Simulation summary

A Cl_{Se} center in stannite Cu2CdGeSe4 in I-42m (on 1 of 16 sublattice sites) was studied in GGA-PBEsol (remark: doubtful: the moment doesn't fit the electron count, so bands are partly filled on this k-mesh), where its net spin moment of the cell equals 0.655 μB and its largest spin moment on one atom equals 0.107 μB.
Within MACE-MPA-0 (machine-learned potential), Zr3SnO8 in P-43m is found to have a longitudinal speed of sound in a polycrystal of 6.743 km/s, a transverse speed of sound in a polycrystal of 2.700 km/s and an elastic Debye temperature of 401.2 K.
Ni substituting for Pt in L12 Pt3In in Pm-3m (1 in 24) was studied in HSE, where its density of states within about 0.4 eV of the Fermi level equals 0.581 states/eV per atom.
HfPd2Cu in P4/mmm was studied in r²SCAN+SOC, where its density of states within about 0.4 eV of the Fermi level equals 0.300 states/eV per atom.
Within GGA-PBEsol, Hf2Zr4Sn2Ge in Amm2 is found to have a density of states within about 0.4 eV of the Fermi level of 0.570 states/eV per atom and an energy of mixing from Hf6Sn2Ge and Zr6Sn2Ge in the P-62m structure of -25.58 meV/atom.
Within r²SCAN, the BaAl2Ti2O8(10-11) surface in P-3 (slab thickness = 8.2 Å) is found to have a surface energy of 0.84 J/m².
An As_{Ti} center in lithium niobate-type MgTiO3 (on 1 of 8 sublattice sites) was studied in r²SCAN (remark: doubtful: two programs disagree under PBEsol), where its substitution energy equals 7.21 eV.
the V5Sn(100) surface in Cmmm (slab thickness = 8.7 Å) was studied in PET-OMAD-S (machine-learned potential), where its surface energy equals 2.13 J/m².
the MgAuBiTe3(110) surface in P2_1/m (slab thickness = 7.8 Å) was studied in TM (remark: doubtful: it includes the strain energy of another functional's geometry), where its surface energy equals 0.24 J/m².
the Zr2PdAl(110) surface in P4/mmm (slab thickness = 6.4 Å) was studied in HSE12s, where its density of states within about 0.2 eV of the Fermi level equals 0.626 states/eV per atom.
Within r²SCAN, a Ga_{Ge}⁰ center in Pt6GaGe in I-42m (32-atom cell, chemical potentials of the pure elements) is found to have a defect formation energy of -0.62 eV.
Within GGA-PBEsol, the (101) surface of TaW4Mo5 in P4/mmm (6.2 Å film) is found to have a surface energy of 3.87 J/m².